At the rev-vdW-DF2 level, a 2D sheet of WO2F2 (tungsten dioxydifluoride) (space group Cmcm) (3-layer stack) shows an average nearest-neighbour interatomic distance of 1.822 angstrom, a geometric thickness (center to center of the outermost atoms) of 12.46 angstrom and a mean spacing of neighbouring layers of 4.384 angstrom.
According to PET-MAD-S 1.6 (machine-learned potential), a neutral aluminum-on-antimony antisite defect (Al_Sb) (site 6 of 6) in ordered Ga0.375Al0.625Sb (space group Cm) (32-site supercell, all Δμ = 0 relative to the elemental phases) has a defect formation energy of 1.91 eV.
According to DFT (r2SCAN), TiW2 (100) (space group Fmmm) (thickness t = 6.3 Å) has an electron work function of 3.87 eV.
At the DFT-PBE level, As substituting for S (7-fold site) in Cs2S3 (space group Cmc21) (5.56% As) shows a net spin magnetic moment per cell of 1 Bohr magnetons and a maximum site-projected spin moment of 0.698 Bohr magnetons.
According to PET-OMat-S+D3(BJ) (machine-learned potential), a sheet of orthorhombic Sb2Se3 (space group Pnma) (2 layers) has a cleavage energy of 0.53 J/m^2.
According to DFT-PBEsol, PtS2 (platinum(IV) sulfide) (space group P-3m1) has a computed E_gap of 0.00 eV. In experiments on PtS2 (P-3m1), the band gap is 0.95 eV (layer-type structure).
According to DFT (LDA), the (11-20) surface of GaAl3P3As (space group R3m) (3.9 Å film) has a surface formation energy of 0.82 J/m^2.
According to DFT-PBEsol, the (0001) surface of trigonal Te (space group P3121) (9.9 Å film) has an average nearest-neighbour interatomic distance of 2.797 angstrom, a separation of the film's two opposite outermost atomic planes of 7.290 angstrom and a minimum interatomic distance of 2.723 angstrom.
According to PET-OMat-S (machine-learned potential), ordered Si0.5Ge0.5O2 (space group P21) has a volume per atom of 16.1 A^3/atom.
According to DFT-PBEsol, PdSeS (010) (space group P21/c) (thickness t = 8.6 Å) has a surface formation energy of 0.62 J/m^2.
According to DFT-PBEsol, a (10-10) film of Ag (about 10 Å thick, with Au for the outermost Ag) has an average nearest-neighbour interatomic distance of 2.816 angstrom, a geometric thickness (center to center of the outermost atoms) of 8.029 angstrom and a dNN between a substituted site and the rest of the film of 2.805 angstrom.
According to DFT (LDA), Zn substituting for In in AgInTe2 (space group R-3m) (1 in 7) (remark: doubtful: it includes the strain energy of another functional's geometry) has an energy of substitution of 0.54 eV.
According to hybrid DFT (HSE06), CdZn2S3 (space group I-4m2) has a computed smallest direct gap of 2.674 eV.
According to DFT (r2SCAN), β-moly disilicide (11-20) (thickness t = 6.1 Å) has a surface formation energy of 2.24 J/m^2.
According to DFT-PBE, P substituting for Sn (site 4 of 5) in Sn5Si (space group P-3m1) (1 in 30) has a computed ε(lowest unoccupied) − ε(highest occupied) of 0.000 eV.
According to DFT-PBEsol, In2AlAsSb2 (11-20) (space group P3m1) (thickness t = 4.5 Å) (remark: doubtful: it includes the strain energy of another functional's geometry) has a surface formation energy of 0.46 J/m^2.